sigma-5 (310)[001] symmetric tilt grain boundary in fcc Ir with O impurity (one solute per 0.94 nm² of boundary area) was studied in DFT (PBEsol) (remark: the same calculation in r2SCAN missed its lab check), where its lowest segregation energy, referenced to a substitutional site in bulk Ir (negative values favour segregation) equals -1.67 eV.